Simulation summary

1. amorphous InGaZnO4 (cooled at 270 K/ps), Ga atom (neighbours O at 1.85, 1.86, 1.86 and 1.89 Å; nearest metal In at 2.98 Å; 3.29 Å from the defect) at an O vacancy (charge +2; the missing O was bonded to 3 In and 1 Zn; nearest metals In at 1.8 Å, Zn at 2.2 Å, In at 2.4 Å, In at 2.6 Å and Zn at 3.3 Å): HSE06 on r2SCAN geometries (remark: such values missed their lab check; a learned potential made the glass; includes a lasting rearrangement of the glass) NQCC C_Q for Ga-71 24.3 MHz, quadrupolar asymmetry parameter ηQ 0.68